{"formula": "orthorhombic Ag3Au3Mg2", "sg": "No. 71", "case": "Ni-on-Au substitution (Ni_Au) (14-fold site), 1 in every 12 substituted", "xc": "PBEsol", "ΔE_sub [eV]": 0.94}
{"formula": "Sr2Sb", "sg": "I4/mmm", "case": "Ga substituting for Sb, 1 in 10", "xc": "PBEsol", "remark": "doubtful: the moment doesn't fit the electron count, so bands are partly filled on this k-mesh", "total spin magnetic moment of the cell [μ_B]": 1, "highest spin magnetic moment among all atomic sites [μ_B]": 0.027}
{"formula": "Cu2ZnGeTe4", "sg": "I-4", "case": "B substituting for Zn, 1 in 5", "xc": "r2SCAN+rVV10", "ΔE_sub [eV]": 2.57}
{"formula": "ScSe2", "sg": "P-1", "xc": "HSE06+D3", "atomic volume [Å3/atom]": 25.5}
{"formula": "wurtzite silicon carbide", "case": "Ir-on-Si substitution (Ir_Si), 4.17% Ir doping", "xc": "DD-r2SCANH", "remark": "doubtful: the run may have ended in a false, metastable or unconverged electronic or spin state", "calculated largest gap near E_F [eV]": 1.844, "calculated electronic gap between occupied and empty levels [eV]": 0.000, "measured": "undoped SiC (2H, P63mc): band gap = 3.3 eV (indirect)"}
{"formula": "monoclinic In2BiSbTe6", "sg": "No. 6", "case": "ultrathin sheet, 2-layer", "xc": "PBEsol+D3", "remark": "doubtful", "IP [eV]": 4.64}
{"formula": "orthorhombic CuRu4Ta3", "sg": "No. 47", "xc": "HSE06", "mean density of states in a window of roughly ±0.4 eV centred on E_F [states/eV per atom]": 0.226}
{"formula": "tetragonal GaNbHf2(110)", "sg": "No. 123", "case": "12.1 Å thick film", "xc": "BEEF-vdW", "remark": "doubtful: it includes the strain energy of another functional's geometry", "surface energy per unit area [J/m^2]": 1.89}
{"formula": "orthorhombic WYN3(100)", "sg": "No. 40", "case": "5.6 Å thick film", "xc": "r2SCAN+SOC", "IP [eV]": 4.40}
{"formula": "tetragonal NaFrH2(100)", "sg": "No. 129", "case": "9.0 Å thick film", "xc": "r2SCAN", "IP [eV]": 3.78}
{"formula": "triclinic ThCs2H2S4(110)", "sg": "No. 2", "case": "13.1 Å thick film", "xc": "PBEsol", "IP [eV]": 4.76}
{"formula": "hexagonal CoFeSi", "sg": "No. 189", "xc": "r2SCAN", "lowest zone-center optical phonon frequency (negative if imaginary) [cm⁻¹]": 165.8}